Task: estimate the rVV10 result for Ga1 S4 Sb3 Te2 (Cm).
Answer: formation energy -0.32 eV/atom

Q: What does r²SCAN+SOC give for Al2 Mo1 Ti2 (C2/m)?
A: The formation energy is -0.33 eV/atom.

Q: What does DFT-r2SCAN give for Ag1 Ga1 Zr6 (Pm-3)?
A: The formation energy is -0.19 eV/atom.

Task: estimate the DFT-PBEsol result for In2SeBr4 (I4/mmm).
Answer: formation energy -0.50 eV/atom

Q: What does RPA@r²SCAN give for CsCaCO3F (P-6m2)?
A: The formation energy is -2.56 eV/atom.

Q: What does vdW-DF2 give for SnPbTi2O6 (I4mm)?
A: The formation energy is -2.65 eV/atom.

Q: What does DFT-PBEsol give for C1 Nb1 Ti1 (Pmmn)?
A: The formation energy is -0.59 eV/atom.

Task: estimate the DFT-PBEsol result for Cu2 Ir1 Ti1 (Pmm2).
Answer: formation energy -0.31 eV/atom

Q: What does PET-OMAD-S (machine-learned potential) give for Al1 Ga5 P2 Sb4 (P3m1)?
A: The formation energy is -0.15 eV/atom.

Q: What does vdW-DF give for Sc2Tl2SSe3 (P3m1) (remark: doubtful: it includes the strain energy of another functional's geometry)?
A: The formation energy is -1.42 eV/atom.

Q: What does DFT-r2SCAN give for Al1 Hg2 In3 Y6 (I4mm)?
A: The formation energy is -0.59 eV/atom.

Q: What does SCAN give for ScPb2TaO6 (Amm2) (remark: doubtful: it includes the strain energy of another functional's geometry)?
A: The formation energy is -2.62 eV/atom.

Q: What does vdW-DF2 give for Ge5 Si3 (Pm) (remark: doubtful: it includes the strain energy of another functional's geometry)?
A: The formation energy is 0.12 eV/atom.

Task: estimate the vdW-DF3-opt1 result for Au5 Ta1 (C2/m).
Answer: formation energy -0.01 eV/atom

Task: estimate the DFT (LDA) result for Cu1 Ni1 Pt10 (Imm2) (remark: doubtful: it includes the strain energy of another functional's geometry).
Answer: formation energy 0.04 eV/atom

Task: estimate the SOGGA result for Fe3 Ga2 In1 Ir3 Ti3 (Imm2).
Answer: formation energy -0.57 eV/atom

Task: estimate the PET-OMat-S (machine-learned potential) result for Lu1 Ru2 Si2 Y1 (P4mm).
Answer: formation energy -0.82 eV/atom

Task: estimate the SCAN result for ScNi4Ga (F-43m).
Answer: formation energy -0.44 eV/atom

Task: estimate the r²SCAN+SOC result for Sr2Sc2Si2PN5 (P1).
Answer: formation energy -1.39 eV/atom

Task: estimate the RPA@r²SCAN result for Cr4 In1 (I4/m).
Answer: formation energy 0.20 eV/atom

Q: What does DFT-HSE06 give for Mn3 Nb1 Ru3 Ta2 Ti3 (Cmm2)?
A: The formation energy is -0.26 eV/atom.

Q: What does vdW-DF-cx give for Al3 Pd1 Ti2 (R-3m)?
A: The formation energy is -0.54 eV/atom.

Task: estimate the DFT-PBEsol result for Ni3 Si1 (Fm-3m).
Answer: formation energy -0.43 eV/atom
In the lab, Ni3 Si1 (Pm-3m) shows a formation enthalpy of -149 kJ/mol (298 K).

Q: What does DFT-r2SCAN give for Mg1 Si3 Sr1 (I-4m2)?
A: The formation energy is -0.15 eV/atom.